Measurements on CuZn (Pm-3m) find a formation enthalpy of -23 kJ/mol. vdW-DF3-opt2 gives B2 CuZn a formation energy of -0.1 eV atom⁻¹.
In experiments on CdCO3 (R-3c), the formation enthalpy is -750.6 kJ/mol, or -1.556 eV/atom (otavite, 298 K). PBE0 predicts that otavite (CdCO3) [R-3c] has a formation energy of -1.4 eV atom⁻¹.
optB86b-vdW gives Tl4Nb2S11 [P-1] a formation energy of -0.6 eV atom⁻¹.
PBE+D3 gives CsCdInTe3 [No. 15] a formation energy of -0.6 eV atom⁻¹.
revPBE+D3 predicts that Ti2AlN [P63/mmc] has a formation energy of -1.2 eV atom⁻¹.
When CrN (Fm-3m) is measured, the formation enthalpy is -28.26 kcal/mol (298 K). LAK predicts that rock-salt chromium nitride [No. 225] has a formation energy of -0.8 eV atom⁻¹.
Measurements on CaMg(CO3)2 (R-3) find a formation enthalpy of -2328 kJ/mol (dolomite, 298 K). HSEsol predicts that dolomite CaMg(CO3)2 [R-3] has a formation energy of -2.3 eV atom⁻¹.
optB88-vdW gives pyrochlore KOs2O6 a formation energy of -1.4 eV atom⁻¹.
r2SCANh predicts that Tl2TeI6 [No. 14] has a formation energy of -0.5 eV atom⁻¹.
r2SCAN predicts that Na2In2GeS6 [Cc] has a formation energy of -0.9 eV atom⁻¹.
vdW-DF3-opt2 gives Ag3CuS2 [No. 141] a formation energy of -0.1 eV atom⁻¹.
BEEF-vdW gives Na6Si3OS8 [P21/c] a formation energy of -1.2 eV atom⁻¹.